lithium bismuth sulfide (LiBiS₂) in I4₁/amd, no. 141 / r2SCAN+rVV10 / volume per atom: 21.3 Å^3/atom
manganese nickel telluride (Mn₄NiTe₂) in I4/mcm, no. 140 / r²SCAN / volume per atom: 19.4 Å^3/atom
SnTeO₄F₂ in Pbcn, no. 60 / r2SCAN+rVV10 / net magnetic moment μ: 0.00 Bohr magnetons per atom
Tl3Nb2Se4 in R3m, (0001) surface / r2SCAN+rVV10 / surface energy σ: 0.30 J/m2